| Formula | Space group | Method | Result |
|---|---|---|---|
| hexagonal ErCo(CN)6 | #194 | r2SCAN | E_f -0.14 eV per atom |
| orthorhombic MnAl3 | #59 | r2SCAN | dNN(Al–Al) 2.62 angstrom; nearest-neighbour Mn–Al distance 2.63 angstrom |
| hexagonal Mn7B3 | #186 | r2SCAN | volume per atom 10.5 Å^3/atom |
| orthorhombic SrFe2B6 | #71 | r2SCAN | calculated Eg 0.00 eV |
| tetragonal Sc2NbNi9 | #123 | r2SCAN | colour parameter L* 83; color coordinate a* 0.00; CIE 1976 b* coordinate 0.00; CIE 1976 a,b chroma 0.00 |
| hexagonal Ba3Sr3ZnIn2 | #189 | r2SCAN | EFG tensor eigenvalue Vzz for In 14.5 ×10²¹ V/m²; η of the EFG at In 0.00; magnitude of the In quadrupole coupling constant 271 MHz; highest ν_NQR(In) 45.1 MHz |
| tetragonal Sc2Ni3IrSn4 | #115 | r2SCAN | total spin moment (SOC included) 0.48 μB per formula unit |
| hexagonal LaCo2Si | #194 | r2SCAN | mean Bader atomic volume of lanthanum 24.8 Å^3; mean Bader atomic volume of cobalt 15.1 Å^3; mean Bader atomic volume of silicon 19.2 Å^3 |
| tetragonal Ag2ZrIn | #99 | r2SCAN | dNN(Ag–Ag) 2.87 angstrom; nearest-neighbour Ag–In distance 2.95 angstrom; nearest-neighbour Ag–Zr distance 3.00 angstrom |
| tetragonal LaPt2In7 | #139 | r2SCAN | In 5s electron count per atom (filled states) 1.1; band center ε_5s − EF of occupied In states -5.60 eV; In 5p electron count per atom (filled states) 1.9; band center ε_5p − EF of occupied In states -3.16 eV |
| Na3U2TiS6 | C2/m | r2SCAN | magnetisation μ0M 0.31 T; Fermi-level spin polarization 100 % |
| orthorhombic CrSbO4 (chromium antimonate) | #65 | r2SCAN+U | EFG tensor eigenvalue Vzz for Cr -1.80 ×10²¹ V/m²; η of the EFG at Cr 0.10; magnitude of the Cr quadrupole coupling constant 6.51 MHz; highest ν_NQR(Cr) 3.26 MHz; EFG tensor eigenvalue Vzz for Sb -11.0 ×10²¹ V/m²; η of the EFG at Sb 0.91 |